Formula & System & Theory & Remark & Bond dissociation enthalpy at 298 K [kJ/mol] \\
\hline
the gas-phase reaction RhCl(cod) → RhCl + cod & cod: 1,5-cyclooctadiene & r2SCAN-D4//PBE0-D3(BJ) & not checked against measurements; spin-orbit coupling is treated only roughly & 371.0 \\